First-principles data

formula & case & functional & remark & log10(r_net / s⁻¹) per site at 150 °C, competing reactions neglected & log10(r_net / s⁻¹) per site at 250 °C, competing reactions neglected & log10(r_net / s⁻¹) per site at 350 °C, competing reactions neglected & log10(r_net / s⁻¹) per site at 450 °C, competing reactions neglected \\
\hline
methylated a-SiO2 slab modeling SiOCH, bearing 2.8 Si-CH3 groups and 1.4 OH groups per nm² & reaction aniline → NHPh* + H* (by N-H scission, opening one of the surface's Si-O bonds), 1.45 nm² cell, gas at 10 Pa & transition-state theory on ωB97M-V//r2SCAN+rVV10 & r2SCAN+rVV10 missed its lab check on sticking probabilities; one patch of a glass that a learned potential made; the product can fall back, so it assumes a further step that takes 1 s; the slab may have a lower form & -7.7 & -8.5 & -9.3 & -9.9 \\